First-principles data

r2SCAN-L predicts that Ge substituting for Sb (11-fold site) in Li2Sb (space group P-62c) (1 in 12) (remark: doubtful: it includes the strain energy of another functional's geometry) has a ΔE_sub of 1.3 eV.
PET-OMat-S (machine-learned potential) predicts that an Ag substitutional on Pd (Ag_Pd) (5-fold site) in Ba2PtPd3Ga4 (space group C222) (substituted fraction x = 1/9) has a ΔE_sub of 1.0 eV.
r2SCAN+D3(BJ) gives Se substituting for S (site 4 of 5) in Ga8Te3S5 (space group P1) (1 in 10) a ΔE_sub of 0.2 eV.
SevenNet-0 (machine-learned potential) predicts that a Ti substitutional on Pd (Ti_Pd) in cubic palladium diselenide (substituted fraction x = 1/8) has a ΔE_sub of -2.1 eV.
HSE06 hybrid DFT predicts that an Ag substitutional on Cu (Ag_Cu) in Hf3Cu2Zn3 (space group P-62m) (substituted fraction x = 1/6) (remark: doubtful: it includes the strain energy of another functional's geometry) has a ΔE_sub of 0.7 eV.
MACE-MPA-0 (machine-learned potential) gives Cl substituting for Te (site 1 of 3) in TiSn3S4Te4 (space group Cm) (1 in 8) a ΔE_sub of -1.5 eV.
optPBE-vdW gives a S substitutional on F (S_F) in PdNF (space group P-1) (substituted fraction x = 1/12) (remark: doubtful: it includes the strain energy of another functional's geometry) a ΔE_sub of 1.8 eV.
TM gives a Pb substitutional on Sn (Pb_Sn) in pyrite-type tin dioxide (substituted fraction x = 1/8) (remark: doubtful: it includes the strain energy of another functional's geometry) a ΔE_sub of 2.7 eV.
r2SCAN+D3(BJ)-ATM+SOC gives a Hg substitutional on Cu (Hg_Cu) in Sr2CuZn2Sb3 (space group P63/mmc) (substituted fraction x = 1/6) a ΔE_sub of 0.5 eV.
AM05 gives a Si substitutional on P (Si_P) in B4N3P (space group Amm2) (substituted fraction x = 1/8) (remark: doubtful: it includes the strain energy of another functional's geometry) a ΔE_sub of 2.5 eV.
r2SCAN meta-GGA predicts that a Fe substitutional on Cu (Fe_Cu) in TaCo4Cu (space group F-43m) (substituted fraction x = 1/4) has a ΔE_sub of -0.4 eV.
DFT-LDA predicts that a Ge substitutional on Al (Ge_Al) (next to 2 P and 2 Sb) in Ga4Al2P3Sb3 (space group Cm) (substituted fraction x = 1/6) (remark: doubtful: it includes the strain energy of another functional's geometry) has a ΔE_sub of 1.3 eV.
r2SCAN meta-GGA gives Fe substituting for Ni in CoNi2Ga6 (space group P-3m1) (1 in 8) a ΔE_sub of 1.2 eV.
r2SCAN+SOC gives a Ta substitutional on Nb (Ta_Nb) in Zr5NbCN5 (space group P4/mmm) (substituted fraction x = 1/4) (remark: doubtful: it includes the strain energy of another functional's geometry) a ΔE_sub of 0.3 eV.
r2SCAN+SOC predicts that Ti substituting for Sc in ScHf2Pt2 (space group P4/mbm) (1 in 6) has a ΔE_sub of 0.5 eV.
r2SCAN meta-GGA predicts that As substituting for P (site 2 of 3) in CuSi2P3 (space group Cc) (1 in 18) has a ΔE_sub of 0.3 eV.